DFT results

When ε-dititanium nitride is calculated with LAK (remark: not checked against measurements), the Fermi surface area summed over both spins is 23.8 Å⁻², the mean Fermi velocity is 4.22 ×10⁵ m/s and the density of states at the Fermi level is 0.444 states/(eV atom).

We ran TASK on D022 niobium trialuminide (D0₂₂ phase) (remark: not checked against measurements) and found that its Fermi surface area summed over both spins is 3.76 Å⁻², its mean Fermi velocity is 4.66 ×10⁵ m/s and its density of states at the Fermi level is 0.124 states/(eV atom).

We ran r²SCAN + spin-orbit coupling on theta-CuGa2 in P4/mmm (remark: not checked against measurements) and found that its Fermi surface area summed over both spins is 30.5 Å⁻², its mean Fermi velocity is 12.7 ×10⁵ m/s and its density of states at the Fermi level is 0.235 states/(eV atom).

We ran TASK on PdCd in P4/mmm (remark: not checked against measurements) and found that its Fermi surface area summed over both spins is 26.3 Å⁻², its mean Fermi velocity is 13.3 ×10⁵ m/s and its density of states at the Fermi level is 0.225 states/(eV atom).

When AlScNi2 in Fm-3m is calculated with DFT-r2SCAN (remark: not checked against measurements), the Fermi surface area summed over both spins is 34.1 Å⁻², the mean Fermi velocity is 5.37 ×10⁵ m/s and the density of states at the Fermi level is 0.541 states/(eV atom).

When titanium monoboride in Pnma is calculated with TASK (remark: not checked against measurements), the Fermi surface area summed over both spins is 29.0 Å⁻², the mean Fermi velocity is 4.57 ×10⁵ m/s and the density of states at the Fermi level is 0.427 states/(eV atom).

We ran LAK on Heusler AlTaNi2 (remark: not checked against measurements; the lattice has imaginary phonons at 295 K in one or more functionals) and found that its Fermi surface area summed over both spins is 25.2 Å⁻², its mean Fermi velocity is 4.32 ×10⁵ m/s and its density of states at the Fermi level is 0.496 states/(eV atom).

We ran LAK on Al2Zn2Ca in I4/mmm (remark: not checked against measurements) and found that its Fermi surface area summed over both spins is 26.0 Å⁻², its mean Fermi velocity is 9.93 ×10⁵ m/s and its density of states at the Fermi level is 0.327 states/(eV atom).